Calculated properties

1. the gas-phase reaction WCl2(OiPr)4 → WCl2(OiPr)3 + OiPr: a collision-limit estimate on ωB97M-V//PBE0-D3(BJ) (remark: not checked against measurements) upper bound on log10(k∞/s⁻¹) at 400 °C -2.9
2. gas-phase reaction Si(NMe2)3(OAc) → Si(NMe2)3 + OAc: a collision-limit estimate on CCSD(T)//PBE0-D3(BJ) (remark: not checked against measurements; the program warned about an electronic state) upper bound on log10(k∞/s⁻¹) at 200 °C -37.7, upper bound on log10(k∞/s⁻¹) at 300 °C -27.6, upper bound on log10(k∞/s⁻¹) at 400 °C -20.5